Calculations on orthorhombic Cs₂NaInSb₂ (Ibam) with r2SCAN+rVV10 yield a calculated density of 4.65 g cm⁻³, an E_compound − E_competing phases of -74 meV per atom and a cohesion energy of 2.47 eV/atom.
With r2SCAN+rVV10, we obtain for hexagonal CsMgI₃ (P6₃/mmc) a bulk modulus of 15 GPa.
With r2SCAN+U, we obtain for LiFeF3 (Fddd) a calculated density of 3.54 g cm⁻³.
With GGA-PBE, we obtain for orthorhombic K₂AuSb (Cmcm) a cell volume per atom of 35.1 Å³ per atom.
With r2SCAN meta-GGA, we obtain for cubic Nb₇C₈ (Fm3̄m) a magnetization M of 0.00 μB/atom.
With r2SCAN+U, we obtain for triclinic Mg₄FeO₅ (P1̄) a formation energy per atom of -2.72 eV/atom.
Calculations on Ni4Al4SnGe (P3m1) with GGA-PBE yield a cell volume per atom of 14.6 Å³ per atom.
Calculations on Fe2AsO6 (Pmn21) with r2SCAN+U yield a formation energy per atom of -1.41 eV/atom.